First-principles data

At the LAK on r2SCAN geometries level, an O atom (bonded to 3 In; 3.42 Å from the defect) at an O vacancy (charge 0; the missing O was bonded to 2 In and 1 Ga; nearest metals In at 1.7 Å, In at 1.8 Å, Ga at 2.2 Å, Ga at 2.9 Å and In at 3.4 Å) in low-density non-crystalline InGaZnO4 (mass density 5.24 g/cm³) (remark: such values missed their lab check; a learned potential made the glass) shows a quadrupole coupling C_Q of ¹⁷O of 5.20 MHz.